First-principles data

amorphous SiO2 with 4.1 OH per nm², H2O adsorbed on a full inhibitor layer of bis(dimethylamino)dimethylsilane (bound by SiMe2(NMe2)2 + H* → SiC4H12N* + C2H7N; 2.1 per nm²), 1.45 nm² cell; r²SCAN+rVV10 (remark: one patch of a glass that a learned potential made; the slab has a lower form); Δμ per cell on adsorption (positive for positive end outward) 0.16 e Å; ΔE_ZPE of adsorption 0.11 eV; harmonic adsorption entropy at 250 °C and 1 bar -163 J/(mol K)